formula & space group & case & functional & remark & electron affinity [eV] \\
\hline
ordered Hg$_{0.75}$Zn$_{0.25}$Se$_{0.5}$Te$_{0.5}$ (11$\bar{2}$0) & R3m & 8.8 Å thick layer & HSE & - & 4.12 \\
Hf1 S6 V1 Zr1 & Cm & 2D form, 2L & HSEsol & doubtful & 5.85 \\